Computed values

Calculations on Pb2ZnSeS2 (C2/c) with r²SCAN yield a lowest optical phonon frequency at Γ (imaginary shown as negative) of -122.1 cm-1. Calculations on AuCd2AlSe4 (I-42m) (at the lattice parameters of AgCd2AlSe4) with GGA-PBEsol yield a lowest optical phonon frequency at Γ (imaginary shown as negative) of 11.48 cm-1.